First-principles data

SOGGA run on Ta4CoIr5Al6 (I-42m) (remark: doubtful: it includes the strain energy of another functional's geometry) finished: formation energy referenced to the P-4m2 phases of Ta2Co3Al3 and Ta2Ir3Al3 = -0.230 meV per atom